Computed values

RPBE//r2SCAN+rVV10 predicts that the etch step (*Si)2(*SiI)SiI + I(g) → Si-I-Si, with the radical bridging the two atoms whose bond has parted (I• breaking the Si-Si back bond) on silicon (100)-(2×1) with a single iodine on each dimer atom (simulation cell with a 1.18 nm² cross-section parallel to the surface) (remark: r2SCAN+rVV10 missed its lab check on barriers; a higher saddle may lie on the way; a lower path may exist; includes the strain of a crowded layer; its electronic state is in doubt; semilocal DFT tends to lower or remove radicals' barriers; the saddle may be that of another motion) has an activation barrier (from the adsorbed state) of 1.81 eV, a reverse barrier (from an intermediate) of 0.15 eV and an overall barrier (largest rise from any state to a later one) of 1.91 eV.
HSE06-D3(BJ)//r2SCAN+rVV10 predicts that the reaction O-AlMe2* + tBuOH → O-AlMe(OtBu)* + CH4 (co-reactant's ligand exchange; following O-H* + AlMe3 → O-AlMe2* + CH4; the grafted Al is bonded to one O and one OH of the surface) on α-cristobalite SiO₂(101) slab with 4.9 single Si–OH groups per square nanometer of surface (calculated in a cell of 1.63 square nanometers) (remark: r2SCAN+rVV10 missed its lab check on barriers) has an activation barrier (from the adsorbed state) of 0.90 eV, a transition-state energy (relative to the separated reactants) of -0.25 eV and a reverse barrier (from the adsorbed products) of 1.17 eV.
rev-vdW-DF2//r2SCAN+rVV10 predicts that the etch step (*Ge)2GeF2 + HF(g) + HF(g) → (*Ge)GeF3 + *GeH + HF(g) (HF breaking the Ge-Ge back bond, with a second HF as the proton's relay; once the site has reacted with 1 HF) on Ge(111) surface with each topmost Ge atom bonded to one H atom (computational cell spanning 1.25 nm² in the surface plane) (remark: r2SCAN+rVV10 missed its lab check on barriers; a lower path may exist) has an activation barrier (from the adsorbed state) of 2.30 eV, a transition-state energy (relative to the separated reactants) of 1.40 eV and a reverse barrier (from the adsorbed products) of 1.70 eV.
HSE06-D3(BJ)//r2SCAN+rVV10 gives the reaction N-W(NtBu)2(NMe2)* + NH3 + NH3 → N-W(NtBu)2(NH2)* + HNMe2 + NH3 (co-reactant's ligand exchange; following N-H* + W(NtBu)2(NMe2)2 → N-W(NtBu)2(NMe2)* + HNMe2; the grafted W is bonded to one NH of the surface) on (0001) face of β-Si₃N₄ bearing 6.0 NH₂ and 6.0 NH per 100 Å² (calculated in a cell of 1.50 square nanometers) (remark: r2SCAN+rVV10 missed its lab check on barriers; a higher saddle may lie on the way) an activation barrier (from the adsorbed state) of 2.05 eV, a transition-state energy (relative to the separated reactants) of 1.31 eV and a reverse barrier (from the adsorbed products) of 0.88 eV.